DFT results

1. NiNa₂F₅ [Immm], element: Ni: PBEsol+U+V (U and V by linear response) largest atomic magnetic moment from PBEsol+U+V 0.87 μB
2. VTaSr₂O₆ [C2/m]: GGA-PBE magnetic moment per atom 0.00 μ_B/atom